First-principles data

When a Cl atom (in ClH2Si; bonded to Si, and to Zn of the surface) of reacted SiH2Cl2 (split into ClH2Si (on O and Zn) and Cl (on Ga)) on bare a-InGaZnO$_{4}$ (surface coverage 0.86 nm⁻²) is calculated with r2SCAN ΔSCF on r2SCAN+rVV10 geometries (remark: its lab check passed, but had no case like this; one small patch, and a learned potential made the glass; other products may be lower), the Cl 2p3/2 binding energy (referenced to the vacuum level of the adsorbate-free surface, calibrated to one measured line) is 206.15 eV.

When a Cl atom (in Cl3Hf; bonded to Hf) of the adsorbed product of the step O-H* + HfCl4 → O-HfCl3* + HCl on hydroxylated monoclinic HfO2(-111), with 2.3 terminal OH and 2.3 bridging OH per nm² (coverage 0.76 per nm²) is calculated with HSE06 ΔSCF on r2SCAN+rVV10 geometries (remark: its lab check passed, but had no case like this; the product may have lower forms), the Cl 2p3/2 binding energy (referenced to the vacuum level of the adsorbate-free surface, calibrated to one measured line) is 203.81 eV.